Task: estimate the r²SCAN result for Heusler Rh2CuSn (+3.6% biaxial strain parallel to (001), zero out-of-plane strain).
Answer: density of states within about 0.2 eV of the Fermi energy 0.394 states/eV per atom, mean magnitude of the group velocity on the Fermi surface 5.242 10⁵ m/s, energy relative to the unstrained structure 44.38 meV/atom and mean in-plane stress (negative in compression) 12.57 GPa

Q: What does rev-vdW-DF2 give for CrS2 [P-3m1, No. 164] (-1.2% strain applied along the [1-100] axis)?
A: The magnetization M is 0.68 Bohr magnetons per atom.